Computed values

DD-PBE0 on HSE06 geometries predicts that As on a lattice site (As_C) in diamond (carbon) (charge 0, spin 1/2, about C3v symmetry, nucleus: C with 4 C at 1.52 to 1.56 Å, 2.55 Å from the atom with the most spin, mean of 3 alike) (remark: the cell is far too small for this state) has an isotropic ¹³C hyperfine coupling a of 36.5 MHz, an axial ¹³C hyperfine coupling b (A∥ = a + 2b) of -0.20 MHz and a net spin on the atom (in its Voronoi cell) of 0.018 electrons.

PBEsol on HSE06 geometries predicts that Cr at the Si position (Cr_Si) in 4H-silicon carbide (4H polytype, charge 0, spin 1, on the quasi-cubic site of Si, about C3v symmetry, nucleus: C with 4 Si at 1.89 to 1.90 Å, 3.11 Å from the atom with the most spin) has an isotropic ¹³C hyperfine coupling a of -0.47 MHz, an axial ¹³C hyperfine coupling b (A∥ = a + 2b) of 0.81 MHz and a net spin on the atom (in its Voronoi cell) of -0.005 electrons.

DD-PBE0 on HSE06 geometries gives C at the O position (C_O) in wurtzite zinc oxide (P63mc, #186) (charge 0, spin 1, about C1 symmetry, nucleus: C with 4 Zn at 2.01 to 2.05 Å, part of the defect and with the most spin) an isotropic ¹³C hyperfine coupling a of 31.0 MHz, an axial ¹³C hyperfine coupling b (A∥ = a + 2b) of -29.2 MHz and a net spin on the atom (in its Voronoi cell) of 1.270 electrons.

r2SCAN on HSE06 geometries predicts that C at the O position (C_O) in ferroelectric orthorhombic hafnia (charge -1, spin 1/2, on the O site with 4 Hf at a mean 2.18 Å, about C1 symmetry, nucleus: C with 4 Hf at 2.13 to 2.21 Å, part of the defect and with the most spin) (remark: the electron may be partly the host's own; in a test radical the isotropic part was over 25% off the all-electron value) has an isotropic ¹³C hyperfine coupling a of 79.1 MHz and an axial ¹³C hyperfine coupling b (A∥ = a + 2b) of 60.4 MHz.

DD-PBE0 on HSE06 geometries predicts that C on O's site in α-Al2O3 (R-3c) (charge 0, spin 1, about C2 symmetry, nucleus: C with 4 Al at 1.94 to 2.09 Å, part of the defect and with the most spin) has an isotropic ¹³C hyperfine coupling a of 20.5 MHz, an axial ¹³C hyperfine coupling b (A∥ = a + 2b) of -35.0 MHz and a net spin on the atom (in its Voronoi cell) of 1.448 electrons.

PBEsol on HSE06 geometries gives the C-C pair (C_O–C_O) in α-quartz silica (P3221, #154) (charge +1, spin 1/2, about C1 symmetry, nucleus: C with 1 C at 1.30 Å and 2 Si at 1.87 Å, part of the defect and with the most spin) (remark: this charge is never the stable one) an isotropic ¹³C hyperfine coupling a of 1.48 MHz, an axial ¹³C hyperfine coupling b (A∥ = a + 2b) of 31.5 MHz and a net spin on the atom (in its Voronoi cell) of 0.315 electrons.